Simulation summary

When the second transition state in the aqueous oxidation of the Si-Si bond of SiH(OH)-SiH2 in the ring SiH(OH)(SiH2)3 (a cluster model of amorphous silicon) by H2O2 (3 further explicit waters, etchant at 1 mol/L, multistep oxidation; at this point: Si-O forms, Si-Si breaks, O-O breaks and 4 H transfers) is calculated with ωB97M-V/SMD//B3LYP-D4, the WBI(Si–Si_leaving) is 0.70, the IAO charge on the central Si atom is 0.90 e and the intrinsic atomic orbital (IAO) charge of the departing silicon is 0.10 e.

When a $\mathrm{Pt_{i}}$ center in ordered Ge$_{0.25}$Si$_{0.75}$ (P$\bar{4}$m2) (alloy with ordered site occupancies, growth conditions best suited to forming the defect, μ_Pt − μ_Pt(elemental) = -1.38 eV) is calculated with r²SCAN with HSE06 band edges (remark: a lower state may be missing; not checked against measurements), the energy of defect formation with the Fermi level at the gap centre is 2.61 eV.

When In interstitial near the amorphous Al$_2$O$_3$/amorphous InGaZn$_4$O$_7$ interface (host a-InGaZn$_4$O$_7$, depth from interface 2: 0.7 Å, bonded neighbors: 5 O at q = +3, 5 O at q = +1) is calculated with hybrid DFT (HSE06) (remark: one site in one model; one charge is only metastable; the glass itself may hold the carrier; includes a wider rearrangement of the stack; the defect moves or rebonds away from this site; not converged with the cell's size; this method missed its lab check), the thermodynamic transition level ε(+3/+2) relative to the valence band maximum of amorphous InGaZn$_4$O$_7$ is 3.06 eV, the conduction band minimum of amorphous InGaZn$_4$O$_7$ minus the (+3/+2) charge transition level is -0.59 eV, the thermodynamic transition level ε(+3/+2) relative to the valence band maximum of amorphous Al$_2$O$_3$ is 3.19 eV, the conduction band minimum of amorphous Al$_2$O$_3$ minus the (+3/+2) charge transition level is 2.25 eV, the thermodynamic transition level ε(+3/+1) relative to the valence band maximum of amorphous InGaZn$_4$O$_7$ is 2.82 eV and the conduction band minimum of amorphous InGaZn$_4$O$_7$ minus the (+3/+1) charge transition level is -0.34 eV.

When substitutional W on the Co site at the coincidence-site-lattice interface between Si-terminated CoSi$_2$(111) and bilayer graphene (energetically preferred site, 1.10 nm² of interface per solute atom, supercell of 3:7 surface unit cells, rotated 10.9°, graphene strain 0.1% and 0.1%) is calculated with r²SCAN+rVV10 (remark: an idealized interface, with no sites tried inside the graphene), the closest W-Si separation at the solute atom is 2.37 Å, the closest W-Co separation at the solute atom is 3.20 Å, the atoms-in-molecules (AIM) charge of the W solute atom is -0.03 e and the V$_{Vor}$(W solute) is 16.7 Å3.

When a Bi dopant on an Al site in Al3Sc (Pm-3m) is calculated with DFT (r2SCAN), the Bader charge on Bi is -1.31 e, the Bi magnetic moment is 0 μ_B, the relaxation volume ΔV$_{rel}$ is 13.1 Å3, the shortest Bi-Sc interatomic distance is 2.92 Å and the shortest Bi-Al interatomic distance is 3.02 Å.

We ran PBEsol ΔSCF on r²SCAN+rVV10 geometries on a C atom (in C4H10O2Sb; bonded to 3 H and C; one of 2 alike) of the adsorbed product of the step Si-H* + Sb(OEt)3 → Si-Sb(OEt)2* + EtOH on (2×1)-reconstructed Si(100) surface with each dimer atom capped by one H (θ = 0.85 nm⁻²) (remark: its lab check passed, but had no case like this; the product may have lower forms; less sure, as electrons probably drifted into a level that the hole pulls down) and found that its C 1s BE (vs. E$_{vac}$ of the adsorbate-free surface, one-point calibration to experiment) is 289.46 eV.

When one Mn atom on free-standing monolayer h-BN with a single B vacancy, at 4% biaxial tension (at the transition state for passing through) is calculated with r²SCAN+rVV10, the out-of-plane distance from the center plane of the sheet is 0.00 Å, the Bader charge on the Mn atom is 1.51 e, the site-projected moment of Mn (Hirshfeld scheme) is 3.57 μ_B, the net magnetic moment (spin) is 4 μ_B, the nearest-neighbour Mn–N distance is 1.79 Å and the E$_{def}$(sheet) is 0.51 eV.

We ran DFT (r2SCAN) on an O atom (bonded to 2 In and 1 Ga; 3.82 Å from the defect) at interstitial H (charge -1; as H on metal; nearest metals Zn at 1.6 Å, In at 1.9 Å, In at 3.0 Å, In at 3.4 Å and In at 3.5 Å) in amorphous 3:1:1 indium-gallium-zinc oxide (remark: such values missed their lab check; a learned potential made the glass; usually not the lowest form at this charge) and found that its ¹⁷O quadrupolar coupling constant C_Q is 4.75 MHz and its EFG asymmetry parameter η is 0.14.

When a Cl atom (bonded to Ti of the surface) of the adsorbed product of the step BCl3 → BCl2* + Cl* on pristine TiN (100) facet (θ = 0.86 nm⁻²) is calculated with r²SCAN ΔSCF on r²SCAN+rVV10 geometries (remark: not checked against measurements; the product may have lower forms), the Cl 2p3/2 BE shift (after adding the work function of the surface without adsorbates, reference: Cl attached to B in BCl$_3$ vapor) is -6.14 eV, the Cl 2p3/2 BE shift, initial-state part (adsorbate-free surface WF added, reference: Cl bonded to B in gas-phase BCl$_3$) is -3.42 eV and the Cl 2p3/2 BE shift due to final-state effects, referenced to Cl bound to B in BCl$_3$ vapor (WF of the adsorbate-free surface added to the BE) is -2.72 eV.

We ran r²SCAN with HSE06 band edges + a polaron self-interaction correction on a $\mathrm{La_{Si}}$ center in silicon carbodiimide nitride (Aea2) (Δμ_La = -5.03 eV, Δμ_Si = -2.98 eV, relative to the elemental phases) (remark: the host itself is unstable; the chemical potentials are unsure; not converged with the cell's size; not checked against measurements) and found that its defect formation energy ΔH$_D$,q (q = 0, E$_F$ = E$_V$) is 3.51 eV.

We ran RPBE//rev-vdW-DF2 on IrO(hfac)* → Ir(hfac)* + O* on Ir(100) (hfac: hexafluoroacetylacetonate) (remark: this method puts whole depositions too far uphill) and found that its reaction energy E$_{rxn}$, non-interacting separate adsorbates is 0.01 eV.

When the ligand transfer F* + BI3 → I* + BFI2, which hands I to a top Zn atom (originally bonded to 4 F and 1 O) on fluorinated wurtzite ZnO(10-10), with 11.9 F per nm² (1.34 nm² cell) is calculated with r²SCAN+rVV10 (remark: not checked against measurements; the product has a lower form; the surface is metastable, as it has a lower form), the reaction energy from the separated reactants to the separated products is -0.86 eV and the E$_{des}$ of the gaseous product is 0.78 eV.

We ran HSE06+D3(BJ) on an O dangling bond (backed by three Hf) with added H near the interface of amorphous HfO2 on monolayer WS2 (z = 1.5 Å into amorphous HfO$_2$, with z = 0 at interface 2) (remark: one site in one model; a lower structure may be missing; not checked against measurements) and found that its ΔE$_{pass}$ vs. H$_2$ molecules, Fermi level at the monolayer WS$_2$ midgap (exothermic < 0) is -1.63 eV.

We ran DD-PBE0 on r²SCAN geometries on an additional zinc atom in the amorphous Ta$_3$N$_5$ matrix (Fermi level at the middle of the band gap) (remark: not checked against measurements; a learned potential made the glass) and found that its equilibrium charge state is 2 e.

When interstitial O near the interface of amorphous HfO2 on amorphous InGa3Zn2O8 (6.3 Å into the amorphous InGa3Zn2O8 from interface 1, bonded to 1 Ga + 1 O at charge +1, bonded to 1 Ga + 1 In + 2 Zn at charge -2, Fermi level at the VBM of amorphous InGa3Zn2O8, against O2 molecules) is calculated with hybrid DFT (HSE06) (remark: one site in one model; not checked against measurements), the formation energy of the +1 charge state is -0.61 eV and the formation energy of the 0 charge state is 0.67 eV.

When aqueous-phase Si–O bond scission in the SiO$_2$ cluster model Si(OSiH$_3$)$_2$F-OSiH$_3$ by CH3COOH (3 added explicit waters, c(etchant) = 1 mol/L, along the associative path) is calculated with LC-ωPBE-D3(BJ)/SMD//B3LYP-D4 (remark: this method missed its lab check), the overall free-energy barrier ΔG‡ (25 °C, largest climb from the reactants or any earlier minimum) is 80.8 kJ mol⁻¹ and the per-bond log10 TST rate (rate in s⁻¹) for 1 M etchant at T = 25 °C is -1.4.